compound; system; theory; force pulling the In atom back toward the surface at 16.28 fs [eV/Å]; force pulling the In atom back toward the surface at 33.99 fs [eV/Å]; force pulling the In atom back toward the surface at 50.29 fs [eV/Å]; force pulling the In atom back toward the surface at 71.73 fs [eV/Å]; force pulling the In atom back toward the surface at 94.18 fs [eV/Å]; force pulling the In atom back toward the surface at 113.84 fs [eV/Å]
bare InAs(110); recoil ejection of In from the surface, kick along the outward normal to the In atom, which has 3 In-As bonds to the surface and lies 0.72 Å below the highest atom, 1.57 nm² cell at 0 K, one trajectory after a recoil of 6.49 eV; r²SCAN molecular dynamics; 1.73; 2.10; 1.73; 0.54; 0.62; 0.89